First-principles data

gas-phase reaction Ga(NMe2)(OiPr)2 → Ga(OiPr)2 + NMe2 by PBE0-D3(BJ) → Ga-N bond length to the leaving ligand in the reactant 1.799 Å, total Wiberg-Mayer bond order to the dissociating ligand 0.96, reciprocal of the compliance constant of the bond that breaks 389 N/m, QTAIM charge of the leaving ligand in the reactant -0.51 e, vertical bond dissociation energy, electronic energy only 307 kJ mol⁻¹
gas-phase reaction GaMe2(NiPr2) → GaMe2 + NiPr2 by PBE0-D3(BJ) → Ga-N bond length to the leaving ligand in the reactant 1.829 Å, total Wiberg-Mayer bond order to the dissociating ligand 1.02, reciprocal of the compliance constant of the bond that breaks 337 N/m, QTAIM charge of the leaving ligand in the reactant -0.54 e, vertical bond dissociation energy, electronic energy only 343 kJ mol⁻¹
gas-phase reaction GaMe2(NHMe) → GaMe2 + NHMe by PBE0-D3(BJ) → Ga-N bond length to the leaving ligand in the reactant 1.818 Å, total Wiberg-Mayer bond order to the dissociating ligand 1.03, reciprocal of the compliance constant of the bond that breaks 358 N/m, QTAIM charge of the leaving ligand in the reactant -0.56 e, vertical bond dissociation energy, electronic energy only 367 kJ mol⁻¹
the gas-phase reaction GaCl(NMe2)2 → GaCl(NMe2) + NMe2 by PBE0-D3(BJ) → Ga-N bond length to the leaving ligand in the reactant 1.800 Å, total Wiberg-Mayer bond order to the dissociating ligand 0.96, reciprocal of the compliance constant of the bond that breaks 389 N/m, QTAIM charge of the leaving ligand in the reactant -0.51 e, vertical bond dissociation energy, electronic energy only 305 kJ mol⁻¹